DFT results

HSE06@PBE gives ordered Al₀.₅Ga₀.₅N [#156] (-1% biaxial strain in the (11-20) plane) a calculated bandgap of 4.32 eV.